Within BEEF-vdW, a (100)-oriented surface of In2AuNi2 [P4/mbm, no. 127] (13.7 Å slab) is found to have a work function of 4.43 eV.
Pt3Co [P-6m2, no. 187] was studied in HSE12s, where its density of states within about 0.4 eV of the Fermi level equals 0.654 states/eV per atom, its spin polarisation near the Fermi level equals -31.20 % and its largest spin moment on one atom equals 2.517 μB. As measured, Pt3Co (L1_2 ordered, Pm-3m) has an ordered moment of 1.64 μB (for Co, bulk, chemically ordered, polarized neutron scattering).
Within r²SCAN, neutral O in an interstitial position in Al3Pd3PtGe [R3, no. 146] (supercell of 32 atoms) is found to have a density of states within about 0.4 eV of the Fermi level of 0.179 states/eV per atom.
Within GGA-PBEsol, a (11-20)-oriented surface of CaSrNI [R-3m, no. 166] (5.8 Å slab) is found to have a calculated band gap of 0.52 eV.
Within vdW-DF-cx, In substituting for Pb in BaCaPb [Pnma] (1 in 8) (remark: doubtful: it includes the strain energy of another functional's geometry) is found to have a substitution energy of 1.03 eV.
Within GGA-PBEsol, Te replacing S (site 3 of 3) in Ag2SrGeS3Se [P1, no. 1] (1 of 12 replaced) is found to have a substitution energy of 0.94 eV.
A (001)-oriented surface of Ni4YbAs2 [P42/mnm, no. 136] (7.4 Å slab) was studied in r²SCAN+rVV10 (remark: doubtful: it includes the strain energy of another functional's geometry), where its surface energy equals 1.93 J/m2.
Within GGA-PBEsol, a (11-20)-oriented surface of GaHf4AsN2 [P-6m2, no. 187] (4.9 Å slab) is found to have a work function of 3.71 eV.
Neutral antisite As on the Ga sublattice (site 6 of 6) in Ga6InAs6Sb [Cm, no. 8] (42-atom supercell, elemental reference states) was studied in optPBE-vdW (remark: doubtful: it includes the strain energy of another functional's geometry), where its formation energy equals 1.92 eV.
Within HSE, the neutral Mg vacancy (site 3 of 3) in In6Mg6Sr [C2/m, no. 12] (26-atom supercell, elemental reference states) (remark: doubtful: it includes the strain energy of another functional's geometry) is found to have a formation energy of 0.66 eV.
Within optB88-vdW, a (110)-oriented surface of MnInI3 [C2/m, no. 12] (8.5 Å slab) (remark: not the ground state) is found to have an electron affinity of 4.47 eV.
Within GGA-PBEsol, the neutral Ba vacancy in Al2AuBaGe [I4mm, no. 107] (25-atom supercell, elemental reference states) is found to have a formation energy of 3.36 eV.
Zn4As7P [P1, no. 1] was studied in GGA-PBEsol, where its volume equals 22.6 Å³/atom.
A (001)-oriented surface of ZnMgO2 [I41/amd, no. 141] (10.6 Å slab) was studied in GGA-PBEsol, where its electron affinity equals 3.15 eV.
VCu2 [P6/mmm] was studied in r²SCAN, where its density of states within about 0.2 eV of the Fermi level equals 0.358 states/eV per atom and its mean Fermi velocity equals 4.011 10⁵ m/s.
Nb replacing Sc (site 2 of 3) in SnIr6Sc5 [C2/m, no. 12] (1 of 10 replaced) was studied in rev-vdW-DF2 (remark: doubtful: it includes the strain energy of another functional's geometry), where its substitution energy equals 1.50 eV.